Computed values

Calculations on the electron-induced cleavage of a free W(C6H6)(CO)2 molecule into neutral W(CO)2, the C6H6⁺ fragment ion and 2 outgoing electrons with ωB97M-V//ωB97X-D3(BJ) (remark: not checked against measurements) yield a 0 K thermochemical limit for the reaction of 12.63 eV.
Calculations on the gas-phase dissociative ionization e⁻ + MoCp(NH2) → MoCp + NH2⁺ + 2 e⁻ with r2SCAN-D4//ωB97X-D3(BJ) (remark: not checked against measurements) yield a 0 K thermochemical limit for the reaction of 15.17 eV.